Compound, Symmetry, Theory, Result
CaAgP, P-62m, hybrid DFT (HSE06), calculated Eg^dir 0.16 eV; calculated band gap including spin-orbit coupling 0.15 eV
Ge2 O5 Rb2, C2/c, hybrid DFT (HSE06), calculated Eg^dir 4.74 eV; mass density 3.74 g/cm3; decomposition energy ΔEd (compound minus competing phases) 14 meV/atom